Calculated properties

Q: What does Boltzmann equation in r²SCAN+rVV10 give for Sc2HfS5 (C2/m) (temperature: 300)?
A: The average lattice thermal conductivity at 300 K from the Boltzmann transport equation with r2SCAN is 6.31 W/(m·K), the minimum over directions of the lattice thermal conductivity (LTC) at 300 K using r²SCAN with a dispersion correction is 3.31 W/(m·K), the ratio of the largest to the smallest principal lattice thermal conductivity at 300 K in r2SCAN with van der Waals interactions is 2.9, the average frequency-normalised phonon broadening at 300 K from r2SCAN including dispersion interactions is 1.9 % and the proportion of κ<sub>L</sub> due to wave-like phonon tunnelling at 300 K (Boltzmann equation, r2SCAN) is 3.00 %.

Q: What does Boltzmann equation in r²SCAN give for ScGa<sub>3</sub>HO<sub>5</sub> (C2/m) (temperature: 300)?
A: The average lattice thermal conductivity at 300 K from the Boltzmann transport equation with r2SCAN is 12.14 W/(m·K), the lattice thermal conductivity along the least conductive direction at 300 K (r2SCAN) is 5.10 W/(m·K), the ratio of the largest to the smallest principal lattice thermal conductivity at 300 K calculated with r2SCAN is 4.5, the mean relative phonon linewidth at 300 K (r2SCAN) is 1.3 % and the proportion of κ<sub>L</sub> due to wave-like phonon tunnelling at 300 K (Boltzmann equation, r2SCAN) is 2.38 %.

Task: estimate the Boltzmann equation in r²SCAN result for Cu2AuTaTe4 (P-42m) (temperature: 300).
Answer: average lattice thermal conductivity at 300 K from the Boltzmann transport equation with r2SCAN 2.77 W/(m·K), 300 K lattice thermal conductivity (LTC) in the lowest-κ direction from r2SCAN Boltzmann transport calculations 2.62 W/(m·K), highest-to-lowest directional ratio of lattice thermal conductivity κ<sub>l</sub> at 300 K obtained by solving the BTE with r2SCAN force constants 1.08, ⟨Γ/ω⟩ (phonon BTE, r2SCAN, 300 K) 1.99 % and proportion of κ<sub>L</sub> due to wave-like phonon tunnelling at 300 K (Boltzmann equation, r2SCAN) 1.58 %

Task: estimate the Boltzmann equation in r²SCAN result for NaLa<sub>2</sub>Ga<sub>3</sub>GeAs<sub>4</sub>O<sub>2</sub> (P3m1) (temperature: 300) (remark: without scattering by electrons).
Answer: average lattice thermal conductivity at 300 K from the Boltzmann transport equation with r2SCAN 5.17 W/(m·K), lattice thermal conductivity along the least conductive direction at 300 K (r2SCAN) 0.76 W/(m·K) and ratio of the largest to the smallest principal lattice thermal conductivity at 300 K calculated with r2SCAN 9.7